Q: What does LDA give for Sr$_4$Te$_2$Br$_3$Cl [Cm, #8] (remark: doubtful: it includes the strain energy of another functional's geometry)?
A: The E$_{mix}$ (ref. Sr$_2$TeBr$_2$ and Sr$_2$TeCl$_2$, both P$\bar{3}$m1) is 3.357 meV per atom.